[HSE06-D3(BJ)//r2SCAN+rVV10] clean SrO-terminated (001) surface of tetragonal SrTiO3, etch step CCl4(g) → CCl3 (on 1 Sr) + Cl (on 2 Sr), where the CCl3 is held only through its Cl, with no bond from its C to the surface (CCl4 breaking its C-Cl bond), in-plane supercell area: 1.21 nm2 (remark: not checked against measurements; a structure isn't fully relaxed; the path was followed in a higher electronic state): activation barrier (from the adsorbed state) = 1.42 eV, transition-state energy (relative to the separated reactants) = 0.60 eV, reverse barrier = 0.22 eV, overall barrier (largest rise from any state to a later one) = 1.42 eV
[r2SCAN+rVV10] Al/Nb co-substituted Pca2₁ HfO2 (Al on 6.25% of cation sites, Nb on 6.25% of cation sites), biaxially strained (0%) (001) film, single Hf28Al2Nb2O64 SQS, coherent polarization reversal, O-crossing path through Pbcm (cation planes traversed): volume per cation site (at the transition state) = 32.01 Å³, theoretical band gap (at the transition state) = 3.63 eV